Simulation summary

compound & symmetry & case & measured & method & remark & result \\
\hline
cubic PaOs$_3$ & Pm$\bar{3}$m, No. 221 & - & - & PBE & - & atomic volume 16.9 Å3/atom \\
NbCu2P2 & P-3m1 & - & - & r2SCAN & - & net spin moment 0.00 μ_B/atom \\
rhombohedral Ir$_3$Te$_2$Se$_6$ & R$\bar{3}$, No. 148 & - & - & PBEsol & - & net spin moment 0.00 μ_B/atom \\
Y2Ru2Al & C2/c & (11-1) surface & - & RPBE & - & nitrogen adsorption energy calculated with the RPBE functional -0.86 eV \\
trigonal CaMg$_2$F$_6$ & P$\bar{3}$1m, No. 162 & point defect V$_{\mathrm{F}}$ & - & the study of a defect in DD-RSH-CAM (on r²SCAN's structures) & - & donor level below the CBM (DD-RSH-CAM) 3.62 eV; defect acceptor level above the VBM (DD-RSH-CAM) 11.96 eV; DD-RSH-CAM energy separation between the deepest defect level and the nearer of the VBM and CBM 3.62 eV \\
HfO$_2$ containing an isolated titanium atom at chemical potential Δμ(O) = −4 eV & - & - & - & VASP (HSE06 single points, Freysoldt) & Fermi level 2 eV below the conduction edge & energy of formation 0.427 eV \\
rock-salt thorium monoarsenide & - & - & - & PBE & - & computed bandgap energy 0.00 eV \\
tetragonal ZrCuSi$_2$ & P4/nmm, No. 129 & (111) surface plane & - & r2SCAN & on (111), nearest to Cu and Si & r2SCAN dissociative adsorption energy of NH$_3$ (adjacent fragments) -1.46 eV \\
trigonal Mg$_5$ZnO$_6$ & P$\bar{3}$m1, No. 164 & - & - & r2SCAN & - & net spin moment 0.00 μ_B/atom \\
tetragonal ZrCu$_2$Ge$_2$ & I4/mmm, No. 139 & - & - & r2SCAN & - & atomic volume 15.4 Å3/atom \\
4H-SiC, doped with 10^20.05 cm⁻³ Al, grown at 2100 °C with anion share 1 & - & - & - & VASP (PBEsol) & - & log10 of the p-type carrier density in 1/cm³ 19.48; acceptor level measured from the valence-band edge 0.160 eV; supersaturation of the dopant -0.564 eV \\
BMeCl(OCH2CF3), 375 °C & - & - & - & B3LYP-D3(BJ) saddle energies with OrbMol vibrations in transition-state theory and a hole-coating simulation & - & log₁₀ of the saturation dose for coating the hole, in Pa·s 2.43; log10 of the fractional coverage of the slower surface -2.42 \\
orthorhombic bismuth cobaltite & Pnma, No. 62 & - & - & r²SCAN+U & - & crystal density 8.90 g/cm³; energy relative to the most stable decomposition products 101 meV/atom \\
Pt5AlP & P4/mmm & (112) surface & - & r2SCAN & - & work function φ 5.32 eV \\
tetragonal BaCaSb & I4/mmm, No. 139 & - & - & r²SCAN+rVV10 & - & crystal density 4.45 g/cm³; energy relative to the most stable decomposition products -45 meV/atom; cohesive energy (E$_{coh}$) 3.57 eV atom⁻¹; electronic DOS g(E$_F$) 0.21 per eV per atom \\
rhombohedral TlAlO$_2$ & R32, No. 155 & - & - & r²SCAN with spin-orbit coupling & - & spin splitting at the top of the valence band with the r2SCAN meta-GGA 0.000 meV; α$_R$ (VBM, r2SCAN) 0.00 eV Å; CB-edge spin splitting Δ$_c$ from r2SCAN 92 meV; r2SCAN VBM valley splitting 0.000 meV \\
monoclinic LaZr$_3$N$_5$ & Cm, No. 8 & - & - & r2SCAN & - & crystal density 6.06 g/cm³; energy relative to the most stable decomposition products 104 meV/atom; cohesive energy (E$_{coh}$) 6.70 eV atom⁻¹ \\
brizziite (sodium antimonate) & - & - & density = 4.8 g/cm³ (powder, commercial grade, about 95% pure) & r2SCAN & - & crystal density 4.94 g/cm³; energy relative to the most stable decomposition products -86 meV/atom; cohesive energy (E$_{coh}$) 4.22 eV atom⁻¹ \\
tetragonal Cs$_3$MgCl$_5$ & I4/mcm, No. 140 & - & - & r²SCAN+rVV10 & - & computed min. direct gap 5.27 eV \\
tetragonal ZrNbSn & I4/mmm, No. 139 & - & - & r2SCAN & - & net spin moment 0.00 μ_B/atom \\
ferrierite-type SiO$_2$ at 261 K and 2.1 bar & - & Kr alone & - & our DFT code (r²SCAN-D4) & - & log10 of the Henry coefficient K$_H$ in mol/(kg bar) 1.27 \\
Cu2AlRhO4 & R-3m & - & - & HSE06 & - & computed bandgap energy 2.76 eV \\
trigonal BaInGeH & P3m1, No. 156 & (01$\bar{1}$2) surface plane & - & r²SCAN+rVV10 & may be polar & surface energy γ 0.94 J m-2 \\
Si: silicon with 2 C and 1 H added, and 2 Si removed, in charge state +1, structure 76421f & - & - & - & our DFT code (PBEsol) & - & E$_{rel}$ (start = 0) -1.95 eV \\
orthorhombic titanium dioxide & Pmmn, No. 59 & - & TiO2 (phase not stated): formation enthalpy = -945.4 kJ/mol & rev-vdW-DF2 & - & ΔE$_f$ -3.17 eV atom⁻¹ \\
orthorhombic lithium titanyl phosphate & Pna2$_1$, No. 33 & - & - & r2SCAN & - & electronic part of the relative permittivity at the r²SCAN level 3.26 \\
hexagonal LiYSi & P$\bar{6}$2m, No. 189 & (11$\bar{2}$1) surface plane & - & r²SCAN+rVV10 & - & surface energy γ 1.33 J m-2 \\
tetragonal CaCoN & P4$_2$/mmc, No. 131 & - & - & r²SCAN+rVV10 & - & crystal density 4.25 g/cm³; cohesive energy (E$_{coh}$) 4.74 eV atom⁻¹ \\
cation-first MgCdSe$_2$/Ga$_3$InAs$_4$ interface with Ga$_3$InAs$_4$ under +0.8% strain & - & - & - & VASP (LAK) & positive if it keeps its carrier in the second material & ΔE$_v$ 1.64 eV; CB offset -0.136 eV \\
rhombohedral Sr$_2$NiZrO$_6$ & R$\bar{3}$, No. 148 & - & - & r²SCAN+U & - & ΔE$_f$ -2.72 eV atom⁻¹ \\
KScCu2Sn2 & R-3m & (0001) surface, another cut & - & r2SCAN & - & surface energy γ 0.44 J m-2 \\
cubic CaAuSn & F$\bar{4}$3m, No. 216 & (110) surface plane & - & r2SCAN & - & surface energy γ 0.77 J m-2 \\